Simulation summary

* polar orthorhombic (Pca21) ZrO2 with Ge on 6.25% of the cation sites and Sn on 6.25% of the cation sites, stress-free, one quasi-random Zr28Ge2Sn2O64 cell, lowest unconstrained path found for polarization reversal in 32 formula units: DFT-LDA (remark: not checked against measurements; the path passes a structure below both polar states) switching barrier 4.5 meV per formula unit
* monoclinic ZrO2 (P21/c), Al on Zr's site next to Hf on Zr's site, charge 0, spin 1/2, about C1 symmetry: PBEsol on HSE06 geometries (remark: a lower, rearranged state exists) net spin on all the Al atoms -0.01 electrons, net spin on all the Hf atoms 0.00 electrons, net spin on all the O atoms 1.04 electrons, net spin on all the Zr atoms -0.03 electrons
* surface reaction SiH2N(CH3)2(a) → SiHN(CH3)2(a) + H(a) on the Si termination of HfSi(210) (unit cell axes b < c < a): optB88-vdW//rev-vdW-DF2 (remark: not checked against measurements) reaction energy (each species adsorbed separately) 0.06 eV
* H-transfer step from adsorbed CH3CH to the Ir(100) surface, CH3CH* → CH3C* + H*: rev-vdW-DF2 (remark: not checked against measurements) reaction energy (each species adsorbed separately) -0.82 eV
* clean rutile SnO2 (110) surface, ordered monolayer of the phosphonic acid C4H11O3P (R-PO(OH)2 → RPO3H* + H*, R = butyl, H* on a surface anion): r2SCAN+rVV10 on rev-vdW-DF2 geometries (remark: not checked against measurements; sensitive to the slab's thickness; a small difference, which magnifies errors; at one density or more, not every molecule is bonded to the surface; at one density or more, protons moved, so the layer isn't quite the equation's product; at one density or more, a proton has passed between the heads, so the equation gives their average form) reaction energy per added molecule (on going from 3.11 to 4.66 per nm², negative if favourable) -1.5 eV
* Cu (Fm-3m), cleavage through a sheet of In on Cu sites in the (111) plane, 6.03 In per nm² or 1 per 3 primitive cells of the plane, neutral cell, cut between atomic planes 2.06 Å apart: r²SCAN (remark: this method missed its lab check) change in the relaxed work of separation per In atom (its segregation energy from the crystal to the new surface, negative if it embrittles) -1.28 eV, relative change in the relaxed work of separation (from the pure crystal's) -39.4 %
* β-Si3N4(0001) with 6.0 NH2 and 6.0 NH per nm², after adding 1.3 HF per nm², recoil ejection of HF from the surface, single trajectory, 1.511 eV kick to the whole HF along the outward normal, not covalently bound, F 0.94 Å below the topmost atom, 1.50 nm² surface cell at 0 K: r2SCAN molecular dynamics (remark: may be off, as the trajectory didn't conserve energy well) gain in potential energy (at 139.16 fs) 0.95 eV, gain in potential energy (at 165.68 fs) 0.90 eV
* InGaZnO4:Re (R3m, 11.1% substitution on the Zn site, [Re] = 1.4×10²¹ cm⁻³), crystal with Ga and Zn on separate layers, periodic array of neutral dopants, at the pristine r2SCAN lattice, dopant site point group 1, spin-orbit coupling not included: r²SCAN (remark: not checked against measurements; another form is close in energy, and other methods may prefer it) calculated mean energy of the lowest majority-spin Re d level in the gap (above the valence band edge) 1.09 eV, calculated bottom of the lowest majority-spin Re d level in the gap (above the valence band edge) 1.07 eV, calculated top of the lowest majority-spin Re d level in the gap (above the valence band edge) 1.10 eV, filling of the lowest majority-spin Re d level in the gap 100 %, share on Re of the lowest majority-spin Re d level in the gap 70 %